Calculated properties

With r2SCAN+rVV10, we obtain for Ta(NMe2)5 adsorbed on dried amorphous SiO2, with strained, exposed Si and 1.4 free OH per nm² (coverage 0.69 per nm², intact) (remark: one small patch, and a learned potential made the glass; the surface is metastable, as it has a lower form; at best metastable, as a reacted form is lower in r2SCAN+rVV10) a shortest bond from adsorbate Ta to surface O of 2.18 Å, a shortest bond from adsorbate N to surface Si of 2.00 Å, a largest change in Ta-N bond length on adsorption of 0.251 Å, a largest change in C-N bond length on adsorption of 0.040 Å and a largest change in C-H bond length on adsorption of -0.010 Å.